Computed values

Crystal & Space group & Method & Result \\
\hline
monoclinic Ba$_{5}$Cr$_{5}$O$_{14}$ & #12 & r²SCAN+U & CBM effective mass 5.40 m_0 \\
tetragonal Pt$_{5}$Zn$_{4}$In & #123 & DFT (r2SCAN) & ε$_{1}$ at 633 nm -5.1; ε″(633 nm) 13 \\
monoclinic Rb$_{7}$Fe$_{2}$O$_{8}$ & #14 & r²SCAN+U & formation energy relative to the convex hull 0.0 meV per atom; density 4.02 g cm⁻³ \\
monoclinic La$_{2}$MnVO$_{6}$ & #14 & hybrid DFT (HSE06) & largest unsigned sphere-projected magnetic moment among manganese sites 4.14 Bohr magnetons; largest unsigned sphere-projected magnetic moment among vanadium sites 0.89 Bohr magnetons \\
rhombohedral Ni$_{2}$ScTaO$_{6}$ & #146 & r²SCAN+U & single-crystal elastic constant C15 -6.3 GPa \\
rhombohedral NaCd$_{6}$F$_{12}$ & #148 & DFT (r2SCAN) & heat of formation -2.43 eV atom⁻¹ \\
triclinic WP$_{4}$O$_{13}$ & #2 & r²SCAN+rVV10 & effective mass of electrons along the crystallographic a axis 0.81 m_0 \\
NbInSb & Fddd & DFT (r2SCAN) & V$_{zz}$ at the Nb nucleus -9.38 ×10²¹ V/m²; quadrupole asymmetry parameter for niobium 0.52; Nb quadrupolar coupling constant C$_{Q}$ (absolute value) 72.6 MHz; highest nuclear quadrupole resonance frequency of niobium 11.8 MHz; V$_{zz}$ at the In nucleus -28.2 ×10²¹ V/m²; quadrupole asymmetry parameter for indium 0.67 \\